{"compound": "bismuth(III) oxybromide (BiOBr)", "system": "2D form, constrained to the BiOCl lattice", "method": "SCAN", "VBM depth below vacuum [eV]": 7.49}
{"compound": "SnS2", "system": "sheet, +2.4% biaxial strain in its plane", "method": "r2SCAN", "VBM depth below vacuum [eV]": 7.28}